Simulation summary

r²SCAN run on m-hafnium oxide, La_{Hf}–Cu_{i} center, in its lowest form at each charge (remark: the supercell may bias an open shell's anisotropy; not checked against measurements) finished: dE_f/dε_∥ ((001) biaxial strain, tension positive, charge state +1, EF = E_VBM) = -376 meV/%, formation energy strain slope, uniaxial tension ∥ [100], q = +1, EF − E_VBM = 0 = -159 meV/%